DFT results

Within DFT (r2SCAN), ZnPt2Y3 (P4/mmm) is found to have a lowest optical phonon at the zone centre (negative if imaginary) of 59.67 cm⁻¹.

Within GFN1-xTB (tight binding), tungsten triselenide (Im-3) (under biaxial strain of -3% in the (001) plane, other dimensions fixed) is found to have a lowest optical phonon at the zone centre (negative if imaginary) of 101.4 cm⁻¹.

Within DFT (PBEsol), Al2Au3PdZr2 (P3m1) is found to have a lowest optical phonon at the zone centre (negative if imaginary) of 67.71 cm⁻¹.

Within HISS, Ga2CaS2Te2 (C2) is found to have a lowest optical phonon at the zone centre (negative if imaginary) of 51.82 cm⁻¹.

Within DFT (r2SCAN), Al4NPAs2 (Pm) (remark: doubtful) is found to have a lowest optical phonon at the zone centre (negative if imaginary) of 91.32 cm⁻¹.

Within DFT (r2SCAN), ZnPbBaO2Br2 (Cm) is found to have a lowest optical phonon at the zone centre (negative if imaginary) of 51.59 cm⁻¹, a mean electronic relative permittivity of 4.236 and a long-wavelength refractive index (mean over directions) of 2.058.

LaY2HfO (P4/mmm) was studied in SevenNet-0 (machine-learned potential) (remark: doubtful: it relaxed to a cell whose proportions differ from the given one's by over 8%), where its lowest optical phonon at the zone centre (negative if imaginary) equals -239.8 cm⁻¹.

InAu3 (Pmmn) (ε_biax = +1.5% in the (001) plane) was studied in DFT (PBEsol), where its lowest optical phonon at the zone centre (negative if imaginary) equals 48.79 cm⁻¹.